Computed values

When the reaction [C4H9O3P]H* + Hf(NMe2)4 → [C4H9O3P]Hf(NMe2)3* + HNMe2 (Hf(NMe2)4 = tetrakis(dimethylamido)hafnium) at a full inhibitor layer of butylphosphonic acid (bound by BuPO3H2 + OH* → PC4H10O3* + H2O; 3.3 per nm²), less one molecule per cell, on a-HfO₂ with a surface OH coverage of 6.7 per nm² (simulation cell cross-section 1.19 nm²) is calculated with r²SCAN+rVV10 (remark: not checked against measurements; from a constrained structure, not a true saddle; one patch of a glass that a learned potential made; the top may be a constrained point on the way into the layer; the true top may be higher), the energy of the transition state with respect to the separated reactants is -0.53 eV and the activation energy from the adsorbed state is 0.49 eV.